Calculated properties

Q: What does HSE06+BSE give for RbSrCl₃ (space group P4/mbm)?
A: The refractive index at 589 nm including excitonic effects is 1.736.

When Zn2SiO4 (rhombohedral, R-3) is measured, the refractive index is 1.71 (anisotropic).
Task: estimate the HSE06+BSE result for Zn2SiO4 (space group I-42d).
Answer: refractive index at 589 nm including excitonic effects 1.859

Q: What does HSE06+BSE give for ordered Ba₁.₅Sr₀.₅MgSi₂O₇ (space group Cm) ([010] axis strained uniaxially by +3%)?
A: The refractive index at 589 nm including excitonic effects is 1.750.

Q: What does HSE06+BSE give for ZnSb2O6 (space group C2/m) (at 10 GPa)?
A: The refractive index at 589 nm including excitonic effects is 2.104.